transition-state theory on optB88-vdW//r2SCAN+rVV10 gives the reaction O-H* + SiMe3Cl → O-SiMe3* + HCl (SiMe3Cl = chlorotrimethylsilane) on methylated a-SiO₂ (SiOCH model) with 2.8 Si-CH₃ and 1.4 OH per nm² (in-plane cell area 1.45 nm², pressure of the gas 10 Pa) (remark: not checked against measurements; one patch of a glass that a learned potential made; the slab may have a lower form) an Arrhenius activation energy for desorption of the gaseous product at 250 °C of 0.33 eV and a decadic logarithm of the rate constant for release of the gaseous product from the surface in s⁻¹ at 250 °C of 11.7.